formula & symmetry & theory & energy of formation [eV per atom] \\
\hline
ZnHg$_3$As$_2$Br$_2$ & Pc & DFT-r2SCAN & -0.38 \\
Ga$_{18}$CdP$_{18}$S & P1 & r²SCANh & -0.54 \\
magnesium hexafluorogermanate & R$\bar{3}$ & DFT-r2SCAN & -3.14 \\
PaTlO$_3$ & Pm$\bar{3}$m & DFT-HSE06 & -2.83 \\